Formula  Symmetry  System  Theory  Remark  Result
ε-InSe  -  +0.5% [11-20] uniaxial strain  rVV10  -  total energy per atom referenced to zero strain 0.117 meV/atom; uniaxial tensile stress (negative in compression) 0.245 GPa
Cd1 Cs2 Mg3 P4 Rb2  Fmm2, No. 42  -  r²SCAN  -  average distance d_avg from Cd to the 4 nearest atoms 2.700 Å
LaEuPo2  P4/mmm  -  HSE  -  formation energy per atom -1.58 eV atom⁻¹
Co2Si  Fm-3m  -  SCAN  -  D(E) averaged from about 0.2 eV below to about 0.2 eV above EF 1.180 states/eV per atom; average Fermi velocity 3.587 10⁵ m/s; maximum site-projected spin moment 0.000 μB
Cu4 La1 Pd1  F-43m, No. 216  -  HSE  -  D(E) averaged from about 0.2 eV below to about 0.2 eV above EF 0.515 states/eV per atom; isotropic shear modulus μ (Hill approximation) 35.19 GPa; Young's modulus (Voigt–Reuss–Hill average) 94.53 GPa; C11 152.0 GPa; C12 74.55 GPa; C44 33.01 GPa
Al1 As2 B1 Ga1 In1 Sb2  Pm, No. 6  -  LAK  doubtful: it includes the strain energy of another functional's geometry  enthalpy of mixing ΔH_mix from the Pm end members AlInGaBAs4 and AlInGaBSb4 33.27 meV/atom
N1 Sc1 Sn1  P-6m2, No. 187  -  PET-OMat-S (machine-learned potential)  without LO-TO splitting  maximum zone-center phonon frequency (no LO-TO splitting) 467 cm⁻¹
MoW3O12  P4  -  r²SCAN  -  calculated bandgap 1.15 eV
Be1 Cd1 Hg1 Te3  Imm2, No. 44  -  GGA-PBEsol  -  lowest optical phonon frequency at Γ (imaginary shown as negative) 24.67 cm⁻¹
Br1 Cs1 F2  R-3m, No. 166  +0.75% (0001) biaxial strain  r²SCAN  -  (0001) out-of-plane strain -0.407 %
Al1 Ga2 La3 Y3 Zn3  Imm2, No. 44  -  r²SCAN  -  D(E) averaged from about 0.4 eV below to about 0.4 eV above EF 0.686 states/eV per atom; highest Γ-point phonon frequency of the simulation cell 229.4 cm⁻¹; enthalpy of mixing ΔH_mix from the F-43m end members LaYZnAl and LaYZnGa -1.420 meV/atom
Ga4 N5 Y1  I4/m, No. 87  -  PET-OMAD-S+D3(BJ) (machine-learned potential)  -  C44 90.20 GPa; Poisson's ratio from the Hill-averaged bulk and shear moduli 0.260; longitudinal wave speed cL in a polycrystal 6.860 km/s; aggregate shear-wave velocity VS 3.905 km/s; θD from elastic constants 593.7 K
Ag1 Bi1 F4  P4/mmm, No. 123  -  HSE  -  calculated direct band gap 3.912 eV
LiSr2AgO4  P4/mmm  -  AM05  -  lowest optical phonon frequency at Γ (imaginary shown as negative) 106.4 cm⁻¹
Al5PBi2Sb2  R3m  -  HSE12s  -  calculated bandgap 0.40 eV
Ag5 Sn1  C2, No. 5  -3% (100) biaxial strain  HSE  -  calculated bandgap 0.00 eV
B4AlSb3As2  Imm2  +2.25% uniaxial strain along [001], other dimensions held  r²SCAN  without LO-TO splitting  maximum zone-center phonon frequency (no LO-TO splitting) 595 cm⁻¹
Ag1 Sn2  Fm-3m, No. 225  fixed CuSn2 cell  GGA-PBEsol  doubtful  D(E) averaged from about 0.2 eV below to about 0.2 eV above EF 0.445 states/eV per atom; average Fermi velocity 11.16 10⁵ m/s
BaMgCu2V2O8  P-3  -  GGA-PBEsol  -  compression modulus 112 GPa
SnPbSi2Se6  P312  -  r²SCAN  doubtful: it includes the strain energy of another functional's geometry  formation energy per atom -0.49 eV atom⁻¹
Mo4 Ti3  R-3m, No. 166  -  r²SCAN  -  resistivity ρ at 300 K 43.3 uOhm cm
B3As2Sb  Imm2  -  HSE  -  calculated bandgap 1.53 eV
KTlSn2Br6  R3  -  MACE-MPA-0 (machine-learned potential)  -  formation energy per atom -1.16 eV atom⁻¹
H4 S3 Se1 Sr2  Cm, No. 8  -  rVV10  without LO-TO splitting  maximum zone-center phonon frequency (no LO-TO splitting) 2577 cm⁻¹
Ba1 Hf2 O6 Pb1  Imm2, No. 44  -  r²SCAN+rVV10  -  electron effective mass 0.42 m_e
F6 Ga1 In1 Mn1  P312, No. 149  -3% (0001) biaxial strain  HSE  doubtful: two programs disagree under PBEsol  c 6.173 Å; mean nearest-neighbour (NN) spacing 2.021 Å; minimum first-shell coordination distance d_min of F 1.896 Å; (0001) out-of-plane strain 3.437 %
Ge2 Hf1 Mo1  Imm2, No. 44  -  r²SCAN  -  lattice parameter a 3.392 Å; unit-cell parameter b 3.439 Å; c 12.45 Å; mass per unit volume 9.597 g/cm3; mean nearest-neighbour (NN) spacing 2.578 Å
Tl2Pb2S3  C2/m  -2% biaxial strain in the (001) plane  r²SCAN+rVV10  -  total energy per atom referenced to zero strain 5.041 meV/atom; average in-plane stress (tensile positive) -1.469 GPa
S4 Se4 Sn3 Ti1  P3m1, No. 156  -  r²SCAN  doubtful: it includes the strain energy of another functional's geometry  formation energy per atom -0.65 eV atom⁻¹
CuMg2AlS4  I-4  -  PET-OMAD-S (machine-learned potential)  -  formation energy per atom -1.12 eV atom⁻¹
H2 Rb2 S1  C2/c, No. 15  -  TASK  -  electron effective mass 0.65 m_e
As2 Ga2 In2 P1 Sb1  Cmm2, No. 35  -  GGA-PBEsol  -  volume per atom 26.1 Å³ per atom